DFT results

r2SCAN-L run on Ta6Ge2P (P-62m) finished: density of states within about 0.2 eV of the Fermi level = 0.843 states/eV per atom